GGA-PBEsol gives ZrNiPdSi2 (I-4m2, No. 119) a minimum optical phonon frequency ω_min at the Γ point (imaginary modes negative) of 114.9 cm^-1.

SevenNet-0 (machine-learned potential) gives Mn2AlZn (P4/mmm) a minimum optical phonon frequency ω_min at the Γ point (imaginary modes negative) of 113.0 cm^-1.

PET-MAD-S 1.6+D3(BJ) (machine-learned potential) gives CsLaCdSe3 (Cmcm) a minimum optical phonon frequency ω_min at the Γ point (imaginary modes negative) of 31.94 cm^-1.

SevenNet-0 (machine-learned potential) predicts that Nb3V (Cmcm, No. 63) has a minimum optical phonon frequency ω_min at the Γ point (imaginary modes negative) of 60.02 cm^-1.

PET-OMat-S (machine-learned potential) gives Ti5Co4Al (P4/mmm, No. 123) a minimum optical phonon frequency ω_min at the Γ point (imaginary modes negative) of 64.53 cm^-1.

EAM (force field) gives Pt4Au3 (R3) a minimum optical phonon frequency ω_min at the Γ point (imaginary modes negative) of 70.75 cm^-1.

PET-MAD-S 1.6 (machine-learned potential) predicts that Mg2AgAu3Cd10 (Cm) has a minimum optical phonon frequency ω_min at the Γ point (imaginary modes negative) of 37.95 cm^-1.

MACE-MPA-0 (machine-learned potential) gives Ti6CoPd (Pm-3, No. 200) a minimum optical phonon frequency ω_min at the Γ point (imaginary modes negative) of 121.4 cm^-1.

GGA-PBEsol predicts that MgPdPtGe2 (I-4m2, No. 119) has a minimum optical phonon frequency ω_min at the Γ point (imaginary modes negative) of 23.85 cm^-1.

SevenNet-0 (machine-learned potential) gives ordered V3Al0.5Ga0.5 (Amm2, No. 38) a minimum optical phonon frequency ω_min at the Γ point (imaginary modes negative) of 51.97 cm^-1.

r2SCAN+rVV10 predicts that C6H8Cl2N2Ni (P2/c, No. 13) (pressure: 1.5 GPa) has a minimum optical phonon frequency ω_min at the Γ point (imaginary modes negative) of 18.91 cm^-1.

PET-OMat-S (machine-learned potential) gives Hf2CoMg (F-43m, No. 216) a minimum optical phonon frequency ω_min at the Γ point (imaginary modes negative) of 43.01 cm^-1.

GGA-PBEsol gives Rh6Zn3Al2Ga (Cmmm, No. 65) a minimum optical phonon frequency ω_min at the Γ point (imaginary modes negative) of 99.46 cm^-1.

PET-MAD-S 1.6 (machine-learned potential) predicts that Pb2ZnSSe2 (Cmc2_1, No. 36) has a minimum optical phonon frequency ω_min at the Γ point (imaginary modes negative) of 35.41 cm^-1.

SevenNet-0 (machine-learned potential) gives Co2PtAl3 (P3m1, No. 156) a minimum optical phonon frequency ω_min at the Γ point (imaginary modes negative) of 49.40 cm^-1.

PET-OMat-S (machine-learned potential) gives W4NiRhAl6 (P-3m1, No. 164) a minimum optical phonon frequency ω_min at the Γ point (imaginary modes negative) of 72.18 cm^-1.